Calculated properties

Co6Hf2ZrSi6 (space group Fmmm), bismuth dopant on a silicon site (Bi_Si) (site 2 of 2), 1 out of 18
functional: HSE12s
DOS within ~0.4 eV of E_F: 0.285 states/eV per atom

CoCuSnBi (space group P3m1)
functional: hybrid DFT (HSE06)
calculated electronic band gap: 0.00 eV